Computed values

| Crystal | Functional | Interfacial energy γ [J m⁻²] |
|---|---|---|
| Y3Si5 on Si(111), with segregated Sb | r²SCAN | 0.41 |